Simulation summary

At the DFT (r2SCAN) level, AcBa4In2O10Sn (P4/mmm) shows an E_surf for the lowest-energy termination of the most easily formed face of 0.59 J/m2 and a WF of the most easily formed facet in its most stable termination of 1.42 eV. According to DFT (r2SCAN), S10SrY11Zn2 (P4/nmm) has an E_surf for the lowest-energy termination of the most easily formed face of 0.52 J/m2 and a WF of the most easily formed facet in its most stable termination of 1.26 eV. At the DFT (r2SCAN) level, AgAlTa (P2/m) shows an E_surf for the lowest-energy termination of the most easily formed face of 0.88 J/m2 and a WF of the most easily formed facet in its most stable termination of 4.33 eV. At the DFT (r2SCAN) level, Ba2MgPt2Zn (P-4m2) shows an E_surf for the lowest-energy termination of the most easily formed face of 0.22 J/m2 and a WF of the most easily formed facet in its most stable termination of 2.09 eV.